Simulation summary

Bi3O3S (R-3), holes
functional: r²SCAN with spin–orbit coupling
remark: The undoped crystal's own electrons and holes change the coefficient by 10 μV/K or more up to 10²¹ per cm³ at 300 K, up to 10²¹ at 600 K and up to 10²¹ at 900 K, and the second set's often at heavier doping and lower temperature too. Those values hang on the overlap, and on giving electrons and holes the same relaxation time. r2SCAN can close a real gap. HSE06 gives these bands no gap
Seebeck coefficient at 300 K (doping 1e+18 per cm³): 5 μV/K
Seebeck coefficient at 300 K (doping 1e+19 per cm³): 5 μV/K
Seebeck coefficient at 300 K (doping 1e+20 per cm³): 7 μV/K
Seebeck coefficient at 300 K (doping 1e+21 per cm³): 14 μV/K

Cu4NiSi2S7 (P1)
functional: r2SCAN meta-GGA
remark: without LO-TO splitting
highest zone-center phonon frequency: 531 cm⁻¹

Sm3MnAlS7 (P6_3)
functional: r2SCAN meta-GGA
remark: 4f levels left out
energy above hull: 0.0 meV/atom
density: 4.86 g/cm³
net moment without 4f moments: 0.00 μB per formula unit

Ba5Ge3F (I4/mcm), Ge 3d core level, reference: germanium, in space group 227
functional: r2SCAN meta-GGA
binding energy from the Fermi level: 27.65 eV
binding energy shift: -1.71 eV
initial state part of the shift: -1.31 eV
screening part of the shift: -0.40 eV